Within DFT-HSE06, a neutral Al-on-Ge antisite in Ni4AlGe [Pmc21] (24-atom cell, from the pure elements) (remark: doubtful: it includes the strain energy of another functional's geometry) is found to have an E_f of -0.44 eV.

Within HISS, monoclinic Sn6Pd6Ca [C2/m] is found to have a density of electronic states g(E) within roughly 0.4 eV on either side of the Fermi level of 0.316 states/eV per atom.

Within MACE-MPA-0 (machine-learned potential), the (010) surface plane of orthorhombic AlZnZr2 [Amm2] (slab thickness = 5.0 Å) is found to have a surface energy γ of 1.59 J m⁻².

Within DFT-HSE06, orthorhombic CaCs2I3Cl [Immm] is found to have a mean atomic volume of 47.3 Å³/atom.

Within rVV10, monoclinic TaHf3S2Te3Se3 [Pm] is found to have a mean atomic volume of 26.4 Å³/atom.

Within DFT-r2SCAN, a neutral N interstitial in Ti4VCrN6 [C2/m] (24-atom cell) (remark: doubtful: the cells may be in different spin or electronic states, so their differences needn't come from the stated change) is found to have a density of electronic states g(E) within roughly 0.4 eV on either side of the Fermi level of 0.366 states/eV per atom, a DOS spin polarization near EF of -1.77 % and a total spin moment per cell of 4.092 μB.

A neutral carbon-site vacancy (v_C) (next to 6 V) in rhombohedral V2Zr3C5 [R-3m] (40-atom simulation cell) was studied in r²SCAN+SOC, where its density of electronic states g(E) within roughly 0.4 eV on either side of the Fermi level equals 0.310 states/eV per atom.

Within PET-MAD-S 1.6 (machine-learned potential), hexagonal AlW2Ti2C3 [P63mc] is found to have a stiffness matrix element C44 of 154.4 GPa and a νH of 0.237.

An arsenic-for-tellurium substitution (As_Te) (next to 3 Re) in rhombohedral Re3TaS4Te4 [R3m] (1 out of 16) was studied in DFT-r2SCAN, where its lattice constant a equals 7.097 angstrom, its unit cell dimension c equals 18.37 angstrom, its mean dopant-site bond length (CN = 3) equals 2.604 angstrom and its relative change in volume per atom equals -0.377 %.

Within mBEEF, tetragonal Zn2PAt [I-42d] is found to have a reciprocal of the direction-averaged inverse hole effective mass of 0.274 m_0.

monoclinic Ni3Sb2As2 [P21/c] was studied in r²SCAN+rVV10, where its mean atomic volume equals 16.9 Å³/atom.

The (110) surface plane of Ni (slab thickness = 12.2 Å) was studied in DFT-r2SCAN, where its density of electronic states g(E) within roughly 0.2 eV on either side of the Fermi level equals 1.210 states/eV per atom, its DOS spin polarization near EF equals -76.77 % and its maximum site-projected spin moment equals 0.856 μB.

Within mBEEF, a silver-for-mercury substitution (Ag_Hg) (site 6 of 7) in monoclinic Hg7Se3Te4 [Cm] (1 out of 21) (remark: doubtful: it includes the strain energy of another functional's geometry) is found to have a substitution energy of 0.47 eV.

Within MACE-MPA-0 (machine-learned potential), a neutral manganese-site vacancy (V_Mn) (site 2 of 2) in rhombohedral Mn4LaSe8 [R-3m] (relative to the pure elements, supercell of 26 atoms) is found to have an E_f of 2.51 eV.

Heusler MnCo2Si [Fm-3m] was studied in PBEsol+DMFT, where its largest paramagnetic-state d-shell local moment at long times equals 3.304 μB and its instantaneous d-shell moment (maximum over sites) equals 3.502 μB.

Within vdW-DF-cx, the (11-20) surface plane of rhombohedral CuAg [R-3m] (slab thickness = 8.3 Å) is found to have a surface energy γ of 1.60 J m⁻².